Calculated properties

According to rev-vdW-DF2, LaAsI<sub>6</sub> (space group R3, No. 146) (remark: doubtful: it includes the strain energy of another functional's geometry) has an E<sub>form</sub> of -1.15 eV per atom.

At the r2SCAN meta-GGA level, Ge<sub>3</sub>Si (space group Pmn2<sub>1</sub>, No. 31) shows an E<sub>form</sub> of 0.02 eV per atom.

According to PW91, a free-standing 2D crystal of Sn<sub>2</sub>Ge<sub>2</sub>SSe<sub>3</sub> (space group Pm, No. 6) (1L nanosheet) (remark: doubtful: it includes the strain energy of another functional's geometry) has an E<sub>form</sub> of -0.32 eV per atom.

According to DFT (PBE), Ga2AlP2As (space group P3m1) has an E<sub>form</sub> of -0.46 eV per atom.